r²SCAN+rVV10 run on α-cristobalite SiO2(101) with a single-silanol density of 4.9 nm⁻², band of the O-H stretch of weakly hydrogen-bonded OH bonded to Si (2 modes per cell) at the reacting site after the step O-H* + Si(nPr)Cl3 → O-Si(nPr)Cl2* + HCl, computational cell 1.6 nm² in area (remark: not checked against measurements; the product may have lower forms) finished: infrared intensity (per cell, field normal to the surface) = 130 km/mol